Calculated properties

We ran RPBE ΔSCF on r2SCAN+rVV10 geometries on a surface Ni atom (bonded to 6 Al and 4 Ni, and to S of the adsorbate; level with the adsorbate-free surface's top heavy atom) beside intact adsorbed EtSH on clean NiAl(110) surface (at a coverage of 1.08/nm²) (remark: its lab check passed, but had no case like this) and found that its E_B(Ni 2p3/2) (E_F = 0, calibrated to one experimental line) is 852.81 eV and its ΔBE(Ni 2p3/2) vs. the substrate peak is -0.06 eV.
We ran PBEsol ΔSCF on r2SCAN+rVV10 geometries on a surface Ni atom (bonded to 4 Si, and to Cl of the adsorbate; 0.2 Å above the adsorbate-free surface's top heavy atom) beside intact adsorbed SiH3Cl on bare Pnma-NiSi(010) (shortest cell edge along b) (at a coverage of 0.89/nm²) (remark: its lab check passed, but had no case like this; the thin slab distorts; the surface is metastable, as it has a lower form; partly dissociated, with a bond stretched by over 18%; its calibration, in a metal, may not carry over; at best metastable, as a reacted form is lower) and found that its E_B(Ni 2p3/2) (E_F = 0, calibrated to one experimental line) is 852.88 eV.